Computed values

Compound	Symmetry	Case	Theory	Theoretical E_gap [eV]
CaSnS2	No. 123	-	vdW-DF-cx	0.00
CsScMnI6	P312	-1.5% biaxial strain in the (0001) plane	MGGAC	2.56